Calculated properties

Calculations on the (11$\bar{2}$0) surface plane of rhombohedral LiScTe$_2$ [R3m] (9.2 Å slab) with DFT-PBEsol yield an ionization potential of 4.8 eV.
With DFT (LDA), we obtain for the (11$\bar{2}$0) surface plane of rhombohedral InGaAsSb [R3m] (4.3 Å slab) an ionization potential of 5.2 eV.
Calculations on the (100) surface of YSc2InN4 [I-4m2] (9.3 Å film) with PW91 yield an ionization potential of 3.5 eV.
With HSE06@PBE, we obtain for the (0001) surface of β-Si3N4 [P63/m] (7.3 Å film) an ionization potential of 6.7 eV.